1. amorphous ZrO2, over 5 cells of 108 atoms: r2SCAN+rVV10 (remark: a learned potential made the glass) theoretical median separation of the highest occupied and lowest unoccupied states at Γ, including tail states 4.04 eV
2. amorphous Zr2Al2O7, over 5 cells of 110 atoms: r2SCAN on r2SCAN+rVV10 geometries (remark: a learned potential made the glass) theoretical median separation of the highest occupied and lowest unoccupied states at Γ, including tail states 3.97 eV
3. SiBCN glass (H atomic fraction 8%, model stoichiometry Si28B24N54C8H10), based on 5 structures with 124 atoms each: r2SCAN+rVV10 (remark: the glass is a bond-switching model; the gap may be that of defects) theoretical median separation of the highest occupied and lowest unoccupied states at Γ, including tail states 2.67 eV
4. non-crystalline SiO2 with 1 mol of OH per 6 mol of Si (simulation cell Si36O75H6), based on 5 structures with 117 atoms each: PBE0-D3(BJ) on r2SCAN+rVV10 geometries (remark: the glass is a bond-switching model) theoretical median separation of the highest occupied and lowest unoccupied states at Γ, including tail states 8.20 eV
5. amorphous La2O3 network, based on 5 structures with 105 atoms each: PBE0-D3(BJ) on r2SCAN+rVV10 geometries (remark: a learned potential made the glass) theoretical median separation of the highest occupied and lowest unoccupied states at Γ, including tail states 5.51 eV
6. amorphous Nb2O5 network, based on 5 structures with 105 atoms each: PBE0-D3(BJ) on r2SCAN+rVV10 geometries (remark: a learned potential made the glass) theoretical median separation of the highest occupied and lowest unoccupied states at Γ, including tail states 4.95 eV